First-principles data

With optB88-vdW, we obtain for tetragonal tungsten trioxide [P4̄2₁m] (uniaxial strain ∥ [001]: -2.4%, transverse dimensions constant) a calculated band gap of 1.3 eV. Experimentally, WO3 (P21/c) has a band gap of 2.8 eV (n-type).
With HISS+SOC, we obtain for Nb2GaSn3 [Fdd2] (on the lattice of Nb2Sn3Pb) a calculated band gap of 0.0 eV.
With rVV10, we obtain for hexagonal tin ditelluride [P6₃/mmc] a calculated band gap of 0.0 eV.
With B1WC, we obtain for tetragonal CaAgAsS₄ [I4̄] (I4̄ ordered phase, 100% dissimilar pairs) (remark: doubtful: the cells may differ in a second way, such as a distortion that only some of them made, so their differences needn't come from the stated change) a calculated band gap of 3.0 eV.
With r²SCAN, we obtain for Si4GeSn3 [P3m1] (-1.6% biaxial strain in the (0001) plane) (remark: doubtful: the gap is so narrow that the bands may be crossed or inverted) a calculated band gap of 0.1 eV.
Calculations on triclinic Hf₄ZrTiS₂Se₁₀ [P1] ((001)-plane biaxial strain: +3%, cell clamped out of plane) with HSE06+D3(BJ) yield a calculated band gap of 1.1 eV.
Calculations on trigonal W₂CoPt₂Si₄ [P3m1] (keeping the W₂CoNi₂Si₄ lattice) with PBEsol yield a calculated band gap of 0.0 eV.
Calculations on rhombohedral Ba₆Pt₅O₁₅ [R32] with HSE06 (remark: doubtful: a missing or small moment may come from starting with too little spin, or none) yield a calculated band gap of 0.0 eV.